{"compound": "AlHF adsorbate on Pt(111)", "method": "rev-vdW-DF2", "remark": "some starts fell apart, so it may be short-lived", "adsorbate net charge from Bader charge analysis [e]": 0.74, "ΔΦ_ads at an area of 1.29 nm² per adsorbate [eV]": 0.26, "maximum harmonic vibrational wavenumber of the adsorbate [cm⁻¹]": 1841}